Ru7Si4 (space group P-6m2) by MACE-MPA-0 (machine-learned potential) → incompressibility 252 GPa
Cu3MgS2Se2 (space group P3m1) by PET-MAD-S 1.6 (machine-learned potential) → incompressibility 74 GPa
Ge3Sn3N8 (space group Imm2) by PET-MAD-S 1.6 (machine-learned potential) → incompressibility 201 GPa
CsCl-type AgLi by PBE → incompressibility 42 GPa